Cl6InLi2Na in #146, -0.8% biaxial strain parallel to (10-10)
functional: r2SCAN meta-GGA
lowest zone-center optical phonon frequency (negative if imaginary): 89.56 1/cm

MgCu2In2S5 in Cm, +1.5% biaxial strain in the (010) plane
functional: PET-OMAD-S+D3(BJ) (machine-learned potential)
lowest zone-center optical phonon frequency (negative if imaginary): 42.80 1/cm

ReSSe in #12
functional: optPBE-vdW
lowest zone-center optical phonon frequency (negative if imaginary): -225.2 1/cm

GeOTi2 in #160
functional: r2SCAN meta-GGA
lowest zone-center optical phonon frequency (negative if imaginary): 103.6 1/cm

GeLi2Se4Zn in #121
functional: PET-OMat-S (machine-learned potential)
lowest zone-center optical phonon frequency (negative if imaginary): 72.31 1/cm

Au3HfS4 in #215
functional: DFT (PBEsol)
lowest zone-center optical phonon frequency (negative if imaginary): 14.61 1/cm

Fr4P2Zn in #166
functional: rVV10
lowest zone-center optical phonon frequency (negative if imaginary): 27.57 1/cm

Au5Sn in #5
functional: DFT (PBEsol)
lowest zone-center optical phonon frequency (negative if imaginary): 43.15 1/cm

AuGeSb in #156, constrained to the AuGeAs lattice
functional: r2SCAN meta-GGA
lowest zone-center optical phonon frequency (negative if imaginary): 131.1 1/cm

ordered Ga0.4Al0.6P0.4Sb0.6 in #160, P = 1.5 GPa
functional: DFT (PBEsol)
lowest zone-center optical phonon frequency (negative if imaginary): 34.15 1/cm

FrLaO2 in #194, constrained to the FrYO2 lattice
functional: DFT (PBEsol)
lowest zone-center optical phonon frequency (negative if imaginary): 38.82 1/cm
average high-frequency dielectric constant: 4.712
orientationally averaged refractive index in the long-wavelength limit: 2.171
birefringence n∥ − n⊥ relative to the optic axis: -0.082

NbRuPtAl in I-4m2
functional: HSE06 hybrid DFT
lowest zone-center optical phonon frequency (negative if imaginary): 131.1 1/cm

Al3Ir2Y in #191
functional: DFT (PBEsol)
lowest zone-center optical phonon frequency (negative if imaginary): 99.04 1/cm
ab-plane electron-phonon resistivity at 300 K: 41.81 μΩ-cm
c-axis electron-phonon resistivity at 300 K: 11.40 μΩ-cm
electron-phonon coupling strength λ: 0.684
average distance an electron travels between collisions at 300 K: 6.734 nm

AsBeRb in #187
functional: r2SCAN meta-GGA
lowest zone-center optical phonon frequency (negative if imaginary): 83.06 1/cm
average κL at 300 K: 9.432 W m-1 K-1
κL perpendicular to c at 300 K: 12.38 W m-1 K-1
κL,c(300 K): 3.542 W m-1 K-1
κl,avg (300 K, no isotope scattering): 9.520 W m-1 K-1

AlNb2Ta in #123
functional: HSE06 hybrid DFT
lowest zone-center optical phonon frequency (negative if imaginary): 152.4 1/cm

Y2S2Se in Immm
functional: PET-OMat-S+D3(BJ) (machine-learned potential)
lowest zone-center optical phonon frequency (negative if imaginary): 52.55 1/cm
average κL at 300 K: 6.614 W m-1 K-1
κl,avg (300 K, no isotope scattering): 6.670 W m-1 K-1

BiK3Se4 in #12, constrained to the Ag3BiSe4 lattice
functional: HSE06 hybrid DFT
lowest zone-center optical phonon frequency (negative if imaginary): -63.77 1/cm

BiCuIn in #186
functional: PET-OMat-S (machine-learned potential)
lowest zone-center optical phonon frequency (negative if imaginary): 34.08 1/cm

Ti4ZnInP2 in P-6m2
functional: HSE06 hybrid DFT
lowest zone-center optical phonon frequency (negative if imaginary): 74.49 1/cm

double perovskite Ba2MgO6Te
functional: MACE-MPA-0+D3(BJ) (machine-learned potential)
lowest zone-center optical phonon frequency (negative if imaginary): 119.8 1/cm

Al2C4TiW5 in #156
functional: PET-OMAD-S (machine-learned potential)
lowest zone-center optical phonon frequency (negative if imaginary): 43.61 1/cm

MgSnZr6 in #187
functional: DFT (PBEsol)
lowest zone-center optical phonon frequency (negative if imaginary): 87.92 1/cm

AsCTiW in #186
functional: HSE06 hybrid DFT
lowest zone-center optical phonon frequency (negative if imaginary): 88.40 1/cm

AlGa3In2P6 in #115
functional: SG4
lowest zone-center optical phonon frequency (negative if imaginary): 52.29 1/cm